First-principles data

Cs2La2Se3Te in P3m1 by PBEsol+D3(BJ) → harmonic mean of the directional hole effective masses 0.680 m_0
PtS4Se2Zr2 in Cm by rev-vdW-DF2 → harmonic mean of the directional hole effective masses 0.450 m_0
Cd2MgS3 in P3m1 by DFT (PBEsol) → harmonic mean of the directional hole effective masses 0.395 m_0
cadmium tin diphosphide chalcopyrite, +3.6% shear, axes [110] and [001] by DFT (PBEsol) (remark: doubtful: the gap is so narrow that the bands may be inverted) → harmonic mean of the directional hole effective masses 0.082 m_0